DFT results

We ran DFT (PBEsol) on LiMgBi (space group R3̄m) and found that its polycrystalline shear wave velocity is 1.991 km s⁻¹ and its elastic Debye temperature θD is 222.5 K.
When Na₂ZnSnSeS₃ (space group Cm) is calculated with PET-OMat-S (machine-learned potential), the polycrystalline shear wave velocity is 1.673 km s⁻¹ and the elastic Debye temperature θD is 188.6 K.
When Ba₃Br₅Cl (space group Amm2) is calculated with DFT (PBEsol), the polycrystalline shear wave velocity is 1.478 km s⁻¹ and the elastic Debye temperature θD is 156.0 K.
When ScAlTa₂O₈ (space group Imm2) is calculated with DFT (PBEsol), the polycrystalline shear wave velocity is 3.883 km s⁻¹ and the elastic Debye temperature θD is 579.0 K.
When Zr6SnSi (space group Pm-3) is calculated with SevenNet-l3i5 (machine-learned potential), the polycrystalline shear wave velocity is 2.496 km s⁻¹ and the elastic Debye temperature θD is 303.2 K.
We ran DFT (PBEsol) on Fe₄Ga₃Ge (space group P4/mmm) and found that its polycrystalline shear wave velocity is 3.221 km s⁻¹ and its elastic Debye temperature θD is 473.4 K.
When Sc₆In₃P₂N (space group C2/m) is calculated with PET-OMat-S (machine-learned potential), the polycrystalline shear wave velocity is 3.032 km s⁻¹ and the elastic Debye temperature θD is 365.9 K.
We ran DFT (PBEsol) on Y₄AsBi₃ (space group Cmmm) and found that its polycrystalline shear wave velocity is 2.189 km s⁻¹ and its elastic Debye temperature θD is 236.8 K.